Calculated properties

[SevenNet-0 (machine-learned potential)] InB₃N₄ (P4̄3m, cubic): volume = 8.2 Å3/atom
[rev-vdW-DF2] Zr₂TaRu₆Sn₃ (Cmmm, orthorhombic) (remark: doubtful: it includes the strain energy of another functional's geometry): formation enthalpy = -0.25 eV per atom
[r2SCAN] Sr2CaAg (P4mm): product of resistivity and electron mean free path along the c direction = 21.49 10⁻¹⁶ Ω m²
[r2SCAN+D3(BJ)] CuO (Pnma): electronic density of states near the Fermi level (within about 0.4 eV) = 0.561 states/eV per atom, largest normal-mode wavenumber at the simulation cell's Brillouin-zone center = 577.6 cm⁻¹